Compound, Space group, Method, Remark, Total magnetic moment per atom [Bohr magnetons per atom]
scandium palladium boride ScPd3B, Pm-3m, r2SCAN meta-GGA, -, 0.00
potassium calcium iridium hydride KCaIrH6, P3m1, r2SCAN meta-GGA, -, 0.00
SbSF, Pnma, r2SCAN meta-GGA, -, 0.00
Ca2ZnSiI, R3m, r2SCAN+rVV10, -, 0.00
thorium rhodium silicide ThRhSi, I4_1md, r2SCAN meta-GGA, -, 0.00
SrMg4Sb2Te2, P-3m1, optB86b-vdW, -, 0.00
Pb2ScSbO6, Fm-3m, HSE06 hybrid DFT, -, 0.00
Ga2GeS, I-42d, r2SCAN meta-GGA, -, 0.00
MgBCH, P2/m, r2SCAN meta-GGA, -, 0.00
LiSrTl2 intermetallic, Fm-3m, r2SCAN meta-GGA, -, 0.00
lithium tin germanide Li2Sn2Ge, P4/mbm, r2SCAN meta-GGA, -, 0.00
strontium gallium selenide SrGa2Se4, I422, r2SCAN+rVV10, -, 0.00
Ni8Bi8SI, P4, r2SCAN+rVV10, -, 0.00
rubidium antimonide RbSb, P2_12_12_1, r2SCAN+rVV10, -, 0.00
MnSbO4, I4_1md, r2SCAN+rVV10, -, 0.67
strontium zinc oxide SrZnO2, Cmcm, r2SCAN meta-GGA, -, 0.00
PdH, F-43m, r2SCAN meta-GGA, -, 0.00
Ag2ZnSiO4, C222, r2SCAN meta-GGA, -, 0.00
CdAs2O6, P-31m, HSE06 hybrid DFT, -, 0.00
scheelite-type LuVO4, -, DFT (PBEsol), -, 0.00
Zr6ZnN, R-3, r2SCAN meta-GGA, the magnetic order is undecided, 0.15
barium copper silver phosphide BaCu5AgP2, P4/mmm, r2SCAN+rVV10, -, 0.00
ordered Na0.5Li1.5S, Pmn2_1, r2SCAN+rVV10, -, 0.00
LuGaF6, Fm-3m, r2SCAN meta-GGA, -, 0.00